Calculated properties

Formula & System & Theory & Remark & Oxygen-17 quadrupolar coupling C_Q [MHz] & Asymmetry parameter η of the electric field gradient tensor \\
\hline
amorphous In-Ga-Zn oxide (In:Ga:Zn = 10:1:1) & O atom (bonded to 3 In; to 4 In without the defect; 3.47 Å from the defect) at an O vacancy holding two H (charge +2; as one H on metal and a hydroxyl; the missing O was bonded to 2 In and 1 Ga; nearest metals Ga at 1.8 Å, In at 2.0 Å, In at 2.3 Å, In at 3.2 Å and In at 3.5 Å) & r2SCAN & such values missed their lab check; a learned potential made the glass & 2.33 & 0.69 \\
amorphous In-Ga oxide (In:Ga = 2:1) & O atom (bonded to 2 In and 1 Ga at 1.86 to 2.21 Å), defect-free, quenched sample 5 & r2SCAN & such values missed their lab check; a learned potential made the glass; the sign means little, as η is near 1 & 5.33 & 0.90 \\
amorphous gallium-zinc oxide (1:1 Ga:Zn) & O atom (bonded to 2 Ga and 1 Zn at 1.81 to 1.96 Å), quenched sample no. 5, free of defects & r2SCAN & such values missed their lab check; a learned potential made the glass & 4.81 & 0.28 \\
amorphous indium-gallium oxide (1:2 In:Ga) & O atom (bonded to 1 In and 2 Ga; 3.76 Å from the defect) at an O vacancy (charge 0; the missing O was bonded to 1 In and 2 Ga; nearest metals Ga at 1.7 Å, In at 1.8 Å, Ga at 2.4 Å, Ga at 3.4 Å and Ga at 3.4 Å) & r2SCAN & such values missed their lab check; a learned potential made the glass; it may ionize in a larger cell & 5.30 & 0.36 \\